Computed values

Q: What does DFT-r2SCAN give for the recoil ejection of F from the surface of initially clean Al(100) with 18.9 F atoms added per nm² (outward normal impulse on the fluorine atom, bound to 1 surface aluminum atom and recessed 0.01 Å from the highest atom, 1.27 nm² simulation cell at 0 K)?
A: The length of the F-Al bond anchoring it to the surface prior to recoil is 1.64 Å, the net atomic charge from Bader analysis of the F atom about to be kicked is -0.84 e and the average QTAIM charge of the Al atoms directly bonded to it before the impulse is 2.54 e.